{"compound": "thermal (plasma-free) ALD of Mo on Mo(110), MoF₅ + SiH₄ chemistry", "system": "doses: 10 Pa for 2 s then 100 Pa for 10 s, with 5 s purges", "method": "a mean-field microkinetic model on optB88-vdW//rev-vdW-DF2 (worse than guessing on published processes)", "remark": "this model missed its lab check; some by-products' volatility is assumed; self-limited growth; the outcome rests on a by-product's vapour pressure, which is very unsure", "net growth per cycle (GPC) of Mo at 200 °C [atoms/nm²]": 10}
{"compound": "a-InGaZnO₄ obtained at a quenching rate of 3 K ps⁻¹", "system": "Zn atom (bonded to 4 O; 3.11 Å from the defect) at an O vacancy holding two H (charge +2; as one H on metal and a hydroxyl; the missing O was bonded to 2 In, 1 Ga and 1 Zn; nearest metals Ga at 1.9 Å, Zn at 2.1 Å, In at 2.3 Å, In at 2.5 Å and Zn at 3.3 Å)", "method": "LAK on r2SCAN geometries", "remark": "such values missed their lab check; a learned potential made the glass", "C_Q (e²qQ/h) of ⁶⁷Zn [MHz]": 21.5}